First-principles data

regular As-As bond with added 2 H near the interface of Al2O3 on As-terminated In0.5Ga0.5As(001), depth 1.2 Å in the In0.5Ga0.5As, upper As-terminated (001) face against Al2O3, interface 1 by HSE (remark: one site in one model; includes a wider rearrangement of the stack; not checked against measurements) -> binding energy (positive if bound) relative to 2 free H atoms (charge +2 before and after) 5.40 eV, binding energy (positive if bound) relative to 2 free H atoms (Fermi level at the VBM of In0.5Ga0.5As) 5.03 eV, binding energy (positive if bound) relative to 2 free H atoms (Fermi level at mid-gap of In0.5Ga0.5As) 4.51 eV
oxygen vacancy with 2 incorporated hydrogen atoms near the interface of amorphous HfO2 on amorphous InGaZn4O7, z = 0.9 Å into amorphous InGaZn4O7, with z = 0 at interface 2 by HSE (remark: one site in one model; a nearby site is lower; a lower state of another sort isn't counted; a lower structure may be missing; includes a wider rearrangement of the stack; not checked against measurements) -> binding energy (positive if bound) relative to 2 free H atoms (charge +2 before and after) 7.93 eV
oxygen vacancy with 2 incorporated hydrogen atoms near the interface of amorphous HfO2 on amorphous InGa3Zn2O8, z = 2.5 Å into amorphous InGa3Zn2O8, with z = 0 at interface 1 by r²SCAN (remark: one site in one model; includes a wider rearrangement of the stack; a lower structure may be missing; not checked against measurements) -> binding energy (positive if bound) relative to 2 free H atoms (charge +2 before and after) 5.97 eV
oxygen vacancy with 2 incorporated hydrogen atoms near the interface of amorphous Al2O3 on amorphous InGaZnO4, z = 1.2 Å into amorphous Al2O3, with z = 0 at interface 1 by HSE (remark: one site in one model; includes a wider rearrangement of the stack; a lower structure may be missing; the passivant doesn't stay bonded at the defect; an unsure charge correction; not checked against measurements) -> binding energy (positive if bound) relative to 2 free H atoms (Fermi level at the VBM of amorphous InGaZnO4) 9.90 eV, binding energy (positive if bound) relative to 2 free H atoms (Fermi level at mid-gap of amorphous InGaZnO4) 7.28 eV
an O vacancy with added 2 H near the interface of amorphous SiO2 on amorphous InGaZnO4, 5.6 Å into the amorphous SiO2 from interface 1 by r²SCAN (remark: one site in one model; the passivant doesn't stay bonded at the defect; includes a wider rearrangement of the stack; an unsure charge correction; not checked against measurements) -> binding energy (positive if bound) relative to 2 free H atoms (Fermi level at the VBM of amorphous InGaZnO4) 8.86 eV, binding energy (positive if bound) relative to 2 free H atoms (Fermi level at mid-gap of amorphous InGaZnO4) 7.35 eV, binding energy (positive if bound) relative to 2 free H atoms (Fermi level at the CBM of amorphous InGaZnO4) 5.84 eV
O vacancy with added 2 H near the interface of HfO2 on Si(001), 0.3 Å into the amorphous HfO2 from interface 1, the upper (001) face of Si against HfO2 by r²SCAN (remark: one site in one model; not checked against measurements) -> binding energy (positive if bound) relative to 2 free H atoms (charge +1 before and after) 4.58 eV
oxygen vacancy with 2 incorporated hydrogen atoms near the interface of amorphous Al2O3 on amorphous In3GaZn2O8, z = 0.4 Å into amorphous Al2O3, with z = 0 at interface 1 by r²SCAN (remark: one site in one model; a lower structure may be missing; not checked against measurements) -> binding energy (positive if bound) relative to 2 free H atoms (charge +2 before and after) 4.37 eV
oxygen vacancy with 2 incorporated hydrogen atoms near the interface of amorphous HfO2 on amorphous In2O3, z = 2.4 Å into amorphous In2O3, with z = 0 at interface 1 by HISS (remark: one site in one model; a lower structure may be missing; the passivant doesn't stay bonded at the defect; a nearby site is lower; a lower state of another sort isn't counted; not checked against measurements) -> binding energy (positive if bound) relative to 2 free H atoms (Fermi level at the VBM of amorphous In2O3) 10.62 eV, binding energy (positive if bound) relative to 2 free H atoms (Fermi level at mid-gap of amorphous In2O3) 7.66 eV
oxygen vacancy with 2 incorporated hydrogen atoms near the interface of amorphous HfO2 on amorphous InGaZnO4, z = 6.3 Å into amorphous InGaZnO4, with z = 0 at interface 1 by HSE (remark: one site in one model; a nearby site is lower; a lower state of another sort isn't counted; a lower structure may be missing; the passivant doesn't stay bonded at the defect; includes a wider rearrangement of the stack; not checked against measurements) -> binding energy (positive if bound) relative to 2 free H atoms (charge +2 before and after) 5.71 eV, binding energy (positive if bound) relative to 2 free H atoms (Fermi level at the VBM of amorphous InGaZnO4) 10.67 eV, binding energy (positive if bound) relative to 2 free H atoms (Fermi level at mid-gap of amorphous InGaZnO4) 8.05 eV
oxygen vacancy with 2 incorporated hydrogen atoms near the interface of amorphous Al2O3 on amorphous InGa3Zn2O8, z = 2.6 Å into amorphous InGa3Zn2O8, with z = 0 at interface 1 by HISS (remark: one site in one model; includes a wider rearrangement of the stack; not checked against measurements) -> binding energy (positive if bound) relative to 2 free H atoms (Fermi level at the CBM of amorphous InGa3Zn2O8) 5.47 eV
oxygen vacancy with 2 incorporated hydrogen atoms near the interface of amorphous Al2O3 on amorphous SiO2, z = 1.2 Å into amorphous Al2O3, with z = 0 at interface 1 by HSE (remark: one site in one model; a nearby site is lower; a lower state of another sort isn't counted; includes a wider rearrangement of the stack; a lower structure may be missing; not checked against measurements) -> binding energy (positive if bound) relative to 2 free H atoms (charge +2 before and after) 4.88 eV, binding energy (positive if bound) relative to 2 free H atoms (Fermi level at mid-gap of amorphous Al2O3) 4.88 eV
oxygen vacancy with 2 incorporated hydrogen atoms near the interface of amorphous Al2O3 on amorphous InGaZn4O7, z = 5.2 Å into amorphous Al2O3, with z = 0 at interface 1 by HSE (remark: one site in one model; a nearby site is lower; a lower state of another sort isn't counted; includes a wider rearrangement of the stack; a lower structure may be missing; not checked against measurements) -> binding energy (positive if bound) relative to 2 free H atoms (charge +2 before and after) 4.46 eV, binding energy (positive if bound) relative to 2 free H atoms (Fermi level at the CBM of amorphous InGaZn4O7) 4.46 eV